| crystal | symmetry | system | method | remark | defect relaxation volume in charge state +1 at EF = E_VBM [Å^3] | charge-state +1 relaxation volume, Fermi level pinned to the conduction band edge [Å^3] |
|---|---|---|---|---|---|---|
| cubic indium(III) phosphide | F-43m | interstitial antimony, lowest-energy structure on the migration pathway | GGA-PBEsol | a rival form or path lies close; the same calculation in r2SCAN missed its lab check | 36.0 | 48.8 |